At the HSE06 hybrid DFT level, Cd2Zn2Fr4Sb3As (Imm2) shows a volume of 39 Å³/atom.

According to DFT (PBEsol), Hg3TeSe2 (Pm) has a volume of 31 Å³/atom.

According to r2SCAN meta-GGA, AuAg5Ti4 (Amm2) has a volume of 17 Å³/atom.

At the r²SCAN+D3(BJ) level, TaSn2TiS8 (P2/m) shows a volume of 22 Å³/atom.

At the SevenNet-l3i5 (machine-learned potential) level, Na2TaNbSe3Te (Cm) shows a volume of 22 Å³/atom.

At the MEAM (force field) level, Mn4Fe8CoNi (C2) shows a volume of 12 Å³/atom.

At the r2SCAN meta-GGA level, TaPtZn2 (P4mm) shows a volume of 15 Å³/atom.

According to MACE-MPA-0 (machine-learned potential), PbZnSe2 (P4/mmm) has a volume of 25 Å³/atom.